Q: What does harmonic transition-state theory on optB88-vdW//rev-vdW-DF2 give for the reaction CO2* → CO* + O* on Rh(211) precovered with 15.0 O per nm² (1.07 nm² cell) (remark: the same calculation in rev-vdW-DF2 missed its lab check on clean surfaces' barriers; the barrier may be too high, as the path starts above the reactants' lowest state; the layer rearranges into a higher form than its reference, and a lower one may exist; the search may have missed a lower arrangement of the layer)?
A: The log10 of the reaction probability per collision from the gas (300 °C, if the layer doesn't block it) is -24.0.

Task: estimate the harmonic transition-state theory on r2SCAN+rVV10//rev-vdW-DF2 result for the reaction AlH2(CH3)* → AlH2* + CH3* on Al/Ir-terminated IrAl(110) (remark: the same calculation in rev-vdW-DF2 missed its lab check on barriers; the barrier may be far too high, as the path may not begin at the reactant's lowest pose).
Answer: log10 of the reaction probability per collision from the gas (300 °C) 0.0

Task: estimate the harmonic transition-state theory on rev-vdW-DF2 result for the reaction Ir(MeCp)(chd)* → Ir(cyclo[C(CH2)CHCHCHCH])(chd)* + H* on Ir(111) precovered with 1.2 (MeCp) per nm² (1.61 nm² cell, chd: 1,3-cyclohexadiene) (remark: this method missed its lab check on clean surfaces' barriers; any barrier to entering the layer is left out; may be too fast, as any rise to the separated fragments isn't counted).
Answer: log10 of the reaction probability per collision from the gas (300 °C, if the layer doesn't block it) -2.9

Task: estimate the harmonic transition-state theory on rev-vdW-DF2 result for the reaction chd* → cyclo[CH2CHCHCHCHCH]* + H* on Mo(110) precovered with 10.7 H per nm² (1.12 nm² cell, chd: 1,3-cyclohexadiene) (remark: this method missed its lab check on clean surfaces' barriers; any barrier to entering the layer is left out; may be too fast, as any rise to the separated fragments isn't counted).
Answer: log10 of the reaction probability per collision from the gas (300 °C, if the layer doesn't block it) 0.0

Q: What does harmonic transition-state theory on optB88-vdW//rev-vdW-DF2 give for the splitting of N₂H₄* into 2 NH₂* on the ruthenium (0001) facet bearing an acetylacetonate (acac) adlayer of 2.5 ligands per nm² (1.59 nm² cell, acac: acetylacetonate) (remark: the same calculation in rev-vdW-DF2 missed its lab check on clean surfaces' barriers; any barrier to entering the layer is left out)?
A: The log10 of the reaction probability per collision from the gas (300 °C, if the layer doesn't block it) is 0.0.

Task: estimate the harmonic transition-state theory on RPBE//rev-vdW-DF2 result for the reaction Al(C2H5)3* → Al(C2H5)2* + C2H5* on Al/Ni-terminated NiAl(110) precovered with 5.3 C2H5 per nm² (supercell area of 0.94 nm²) (remark: counts from the reactant's rearranged layer; the top may be too high, as its layer is in a higher form than the reactant's; may be too fast, as any rise to the separated fragments isn't counted).
Answer: log10 of the reaction probability per collision from the gas (300 °C, if the layer doesn't block it) -44.5

Q: What does harmonic transition-state theory on optB88-vdW//rev-vdW-DF2 give for the reaction HCl* → Cl* + H* on Al-terminated θ-CuAl2(001) precovered with 9.6 Cl per nm² (1.46 nm² cell) (remark: the same calculation in rev-vdW-DF2 missed its lab check on clean surfaces' barriers; the layer has a lower arrangement that the search missed; the surface itself rearranges; may include a further rebuilding of the surface; any barrier to entering the layer is left out)?
A: The log10 of the reaction probability per collision from the gas (300 °C, if the layer doesn't block it) is -3.3.